titanium adatom on copper (111) by PBEsol (remark: the same calculation in r2SCAN+rVV10 missed its lab check on barriers) -> minimum activation energy for surface diffusion by hopping 0.017 eV
Ru/Ru(1 ML)/Mo(110) with the overlayer pseudomorphic, single adatom by RPBE (remark: not checked against measurements; a lower route may have been missed; it may sink or react before it hops; probably depends on the cell's size; the added element's arrangement is assumed) -> minimum activation energy for surface diffusion by hopping 1.106 eV, E_a for hopping along the second-fastest diffusion direction 1.108 eV, surface exchange barrier 0.263 eV